Simulation summary

1. LiPd₂Cu₂ in No. 194: a learned potential, on a structure that the potential relaxed and DFT didn't volume of the MLFF-optimized structure without DFT optimization 13.05 A^3/atom, MLFF formation energy E_form of the MLFF-optimised structure without DFT re-optimisation -0.183 eV atom⁻¹, MLIP energy above competing phases (MLIP-relaxed structure, no DFT relaxation) 71 meV atom⁻¹